DFT results

Pt3TeS5, neutral S vacancy (site 3 of 5) in a sheet, 27-atom cell, from the pure elements by DFT-HSE06 → E_form 2.03 eV